- P4 Sb1 Y5 in #166: PET-OMAD-S (machine-learned potential) bulk modulus 81 GPa
- cadmium cyanamide in #122: PBEsol bulk modulus 51 GPa